First-principles data

Task: estimate the r2SCAN molecular dynamics result for the recoil ejection of Si(OH) from the surface of Si(111), with one OH on each top Si atom (kick along the outward normal to the group Si(OH) as a whole, which has 3 Si-Si bonds to the surface and whose Si lies 2.15 Å below the highest atom, 1.15 nm² cell at 0 K, one trajectory after a recoil of 7.871 eV).
Answer: restoring force on the Si(OH) group at t = 113.8 fs 0.22 eV/Å